Calculated properties

formula & space group & method & result \\
\hline
GaPt$_2$SbZr$_2$ & I$\bar{4}$2d & r²SCAN & electron DOS mass m$_{de}$ 1.6 m0; 300 K effective density of conduction-band states N$_C$ 5.2e+19 cm^-3; spacing of the two lowest CBs 0.00 eV; hole mass 1.2 m0; valence band DOS mass 3.7 m0; effective density of states for holes at T = 300 K 1.8e+20 cm^-3 \\
Cl$_{13}$Mo$_6$Na & P$\bar{1}$ & r2SCAN+U+rVV10 & electron DOS mass m$_{de}$ 19 m0; 300 K effective density of conduction-band states N$_C$ 2.1e+21 cm^-3; spacing of the two lowest CBs 0.08 eV; hole mass 17 m0; valence band DOS mass 13 m0; effective density of states for holes at T = 300 K 1.1e+21 cm^-3 \\
C$_{15}$H$_{10}$ClFO$_3$S & P$\bar{1}$ & r2SCAN+rVV10 & electron DOS mass m$_{de}$ 6.8 m0; 300 K effective density of conduction-band states N$_C$ 4.4e+20 cm^-3; spacing of the two lowest CBs 0.03 eV; hole mass 5.3 m0; valence band DOS mass 6.9 m0; effective density of states for holes at T = 300 K 4.5e+20 cm^-3 \\
Ba$_3$CaS$_9$U$_2$ & P$\bar{3}$m1 & r2SCAN+rVV10 & electron DOS mass m$_{de}$ 4.8 m0; 300 K effective density of conduction-band states N$_C$ 2.6e+20 cm^-3; separation between the lowest conduction band and the next one of the same spin 0.07 eV; valence band DOS mass 29 m0; effective density of states for holes at T = 300 K 3.9e+21 cm^-3; spacing between the uppermost valence band and the next one of like spin 0.18 eV \\
AlF$_5$Mg & Immm & r²SCAN & electron DOS mass m$_{de}$ 0.56 m0; 300 K effective density of conduction-band states N$_C$ 1.1e+19 cm^-3; spacing of the two lowest CBs 4.64 eV; hole mass 3.4 m0; valence band DOS mass 3.9 m0; effective density of states for holes at T = 300 K 1.9e+20 cm^-3 \\
orthorhombic HgScF$_{5}$ & Immm, no. 71 & r2SCAN+rVV10 & electron DOS mass m$_{de}$ 0.72 m0; 300 K effective density of conduction-band states N$_C$ 1.5e+19 cm^-3; spacing of the two lowest CBs 2.66 eV; hole mass 1.8 m0; valence band DOS mass 5.7 m0; effective density of states for holes at T = 300 K 3.4e+20 cm^-3 \\
Br$_6$CeNa$_2$ & R$\bar{3}$ & r2SCAN+rVV10 & electron DOS mass m$_{de}$ 42 m0; 300 K effective density of conduction-band states N$_C$ 6.9e+21 cm^-3; spacing of the two lowest CBs 0.17 eV; hole mass 3.7 m0; valence band DOS mass 6.1 m0; effective density of states for holes at T = 300 K 3.8e+20 cm^-3 \\
Ba$_3$Mo$_2$O$_8$ & C2 & r2SCAN+U & electron DOS mass m$_{de}$ 5.3 m0; 300 K effective density of conduction-band states N$_C$ 3e+20 cm^-3; separation between the lowest conduction band and the next one of the same spin 0.00 eV; hole mass 22 m0; valence band DOS mass 17 m0; effective density of states for holes at T = 300 K 1.8e+21 cm^-3 \\
CaB3O4(OH)3 & P21/c & r²SCAN & electron DOS mass m$_{de}$ 0.62 m0; 300 K effective density of conduction-band states N$_C$ 1.2e+19 cm^-3; spacing of the two lowest CBs 0.99 eV; hole mass 9.5 m0; valence band DOS mass 8.3 m0; effective density of states for holes at T = 300 K 6e+20 cm^-3 \\
HfLa$_2$N$_2$S$_2$ & I4/mmm & r²SCAN & electron DOS mass m$_{de}$ 0.55 m0; 300 K effective density of conduction-band states N$_C$ 1e+19 cm^-3; spacing of the two lowest CBs 0.00 eV; hole mass 0.47 m0; valence band DOS mass 1.1 m0; effective density of states for holes at T = 300 K 2.8e+19 cm^-3 \\
BaS$_4$Y$_2$ & Cmcm & r2SCAN+rVV10 & electron DOS mass m$_{de}$ 0.57 m0; 300 K effective density of conduction-band states N$_C$ 1.1e+19 cm^-3; spacing of the two lowest CBs 0.20 eV; hole mass 1.5 m0; valence band DOS mass 1.6 m0; effective density of states for holes at T = 300 K 5.2e+19 cm^-3 \\
InZrF5 & P21/c & r²SCAN & electron DOS mass m$_{de}$ 5.5 m0; 300 K effective density of conduction-band states N$_C$ 3.2e+20 cm^-3; spacing of the two lowest CBs 0.05 eV; hole mass 5.6 m0; valence band DOS mass 13 m0; effective density of states for holes at T = 300 K 1.1e+21 cm^-3 \\